| Compound | Symmetry | System | Method | Remark | Result |
|---|---|---|---|---|---|
| AlIn5P6 | Cm, No. 8 | -2% uniaxial strain along [001] | PBE+D3 | - | mean electron effective mass 0.09 electron masses |
| ordered Sn0.375Si0.125Ge0.5 | P-43m, No. 215 | +1.2% biaxial strain in the (001) plane | GFN1-xTB (tight binding) | - | energy relative to the unstrained cell 1.908 meV/atom; mean in-plane stress, positive in tension 0.924 GPa |
| ordered CsZnCl1.5Br1.5 | P-6m2, No. 187 | - | DFT-PBE | - | calculated band gap 3.51 eV |
| GaY2N3 | P3m1 | - | DFT-PBE | - | density 4.949 g/cm³; mean distance to the nearest neighbour 2.118 Å; lattice constant a 3.687 Å; lattice constant c 16.51 Å; mean distance from the Y site to its 4 nearest neighbours 2.243 Å |
| Au9In2Sn | P-3m1, No. 164 | - | WC | - | calculated band gap 0.00 eV |
| Al3GaIn3Sb7 | R3m, No. 160 | - | MACE-MPA-0 (machine-learned potential) | - | volume 32.5 Å³ per atom |
| LaP12Ru4 | Im-3, No. 204 | +1% uniaxial strain along [001] | DFT-r2SCAN | - | density 5.721 g/cm³; mean distance to the nearest neighbour 2.360 Å; shortest distance from Ru to its first shell of neighbours 2.363 Å; longest distance from Ru to its first shell of neighbours 2.376 Å; mean transverse strain -0.240 % |
| AgAuF4 | I4/mcm, No. 140 | - | MS2 | doubtful: it includes the strain energy of another functional's geometry | formation energy -1.04 eV per atom |
| Ba3Ti2SnO9 | Cmmm | - | DFT-r2SCAN | - | volume 13.2 Å³ per atom |
| ordered CdSe0.5Te0.5 | P3m1, No. 156 | +1.5% biaxial strain in the (0001) plane | bond-order (force field) | - | energy relative to the unstrained cell 3.670 meV/atom; mean in-plane stress, positive in tension 1.232 GPa |
| Na2NiO2 | Immm, No. 71 | - | PBE+U | doubtful: it includes the strain energy of another functional's geometry | energy relative to the P-3m1 structure -159.8 meV/atom |
| B8N7P | Cm, No. 8 | +0.8% uniaxial strain along [100] | PET-MAD-S 1.6 (machine-learned potential) | - | volume 6.6 Å³ per atom |